Q: What does r²SCAN+rVV10 give for the etch step *NiBr + *Br → NiBr2(g) (the Ni is an adatom, and takes Br from the terrace) on Br-covered Ni(111) (4.8 Br atoms per nm² on the terrace) (simulation cell with a 0.83 nm² cross-section parallel to the surface)?
A: The QTAIM charge of the reacting Br atom in the transition state is -0.43 e.